Computed values

compound, symmetry, system, theory, remark, result
Ni₃In, P6₃/mmc, -, HSE12s, -, density of states within about 0.2 eV of the Fermi level 0.287 states/eV per atom; spin polarisation near the Fermi level -5.95 %; largest spin moment on one atom 0.914 μB
Zr₄SnSe₅Te₅, P3m1, "neutral Se vacancy (V_{Se}) (site 2 of 5), 45-atom cell", HISS, -, density of states within about 0.4 eV of the Fermi level 0.225 states/eV per atom
(10-10)-oriented ordered Mg₀.₅Zn₀.₅HfPt₂ surface, R-3m, 5.2 Å film, DFT-r2SCAN, doubtful, density of states within about 0.2 eV of the Fermi level 0.423 states/eV per atom
(110)-oriented ThIrBi surface, F-43m, 7.2 Å film, r2SCAN+SOC, -, electron affinity 3.57 eV